Calculations on MnAlF5 (space group Immm) (+2.4% biaxial strain in the (100) plane) with PBEsol (remark: without LO-TO splitting) yield a highest phonon wavenumber at q = 0 (without LO–TO splitting) of 705 cm⁻¹.

With r²SCAN, we obtain for antiperovskite Gd3AlC a volume of 24.1 Å3/atom.

Calculations on LaCo2SnSi (space group I4mm, #107) with PBEsol yield an elastic stiffness c33 of 134.2 GPa, an elastic stiffness c44 of 80.01 GPa, a Poisson's ratio from the Hill-averaged bulk and shear moduli of 0.280, a longitudinal sound velocity vl (polycrystalline) of 5.041 km/s, a polycrystalline transverse sound velocity of 2.786 km/s and a Debye temperature from elastic wave velocities of 354.9 K.

With r²SCAN, we obtain for Sc2ZrGa (space group P4/mmm) a theoretical density of 4.881 g/cc, a mean NN distance of 2.986 Å, an a of 3.268 Å, a c lattice constant of 7.989 Å and a mean distance between the zirconium site and the 12 closest atoms of 3.227 Å.

With r²SCAN, we obtain for RbCsZnO2 (space group I4mm, #107) a volume of 25.0 Å3/atom.

Calculations on SrTiO3 (space group P21/m, #11) with r²SCAN yield a low-frequency dielectric constant of 9.9. Experiment gives SrTiO3 (cubic, Pm-3m) a static permittivity of 310.

With MACE-MPA-0+D3(BJ) (machine-learned potential), we obtain for In2Si4O11 (space group P-1) a bulk modulus B0 of 75 GPa.

Calculations on Rb2NaScCl6 (space group Fm-3m, #225) with r²SCAN yield a volume of 27.7 Å3/atom.

Calculations on La2AgAl7 (space group P-4m2, #115) with r²SCAN+SOC yield a DOS within ~0.2 eV of EF of 0.279 states/eV per atom.

Calculations on AgFe2IO6 (space group R3, #146) with r²SCAN+rVV10 (remark: doubtful) yield a conduction-band effective mass of 7.34 m0.

With HSE06, we obtain for ZnNi2In (space group P63/mmc) a theoretical band gap Eg of 0.00 eV.

Calculations on V2NiPd5 (space group I4/mmm, #139) with PBEsol yield a bulk modulus B0 of 213 GPa.

With PET-OMat-S (machine-learned potential), we obtain for PbSiGe2 (space group C2/m) (+3% uniaxial strain along [010], other dimensions held) a lowest zone-centre optic mode frequency (negative when imaginary) of 29.61 cm⁻¹.

Calculations on YPt5As (space group P4/mmm) with PBEsol yield a ΔHf of -0.72 eV atom⁻¹.

Calculations on VGeP (space group P4/nmm) with HSE06 yield an elastic stiffness c33 of 429.5 GPa, an elastic stiffness c44 of 102.7 GPa, a Poisson's ratio from the Hill-averaged bulk and shear moduli of 0.197, a longitudinal sound velocity vl (polycrystalline) of 7.411 km/s, a polycrystalline transverse sound velocity of 4.553 km/s and a Debye temperature from elastic wave velocities of 622.6 K.

Calculations on B2 ScIr with PET-OMAD-S (machine-learned potential) yield a bulk modulus B0 of 164 GPa.